{"compound": "CH2C(O)CC(CH)O on Ir(211) with 3.7 preadsorbed O atoms per nm²", "system": "1.09 nm² cell", "method": "rev-vdW-DF2", "shortest C-Ir distance (adsorbate C, surface Ir) [Å]": 2.01, "shortest O-Ir distance (adsorbate O, surface Ir) [Å]": 2.12, "longest intra-adsorbate C-C bond length [Å]": 1.49, "d_max(C-O) within the adsorbate [Å]": 1.29}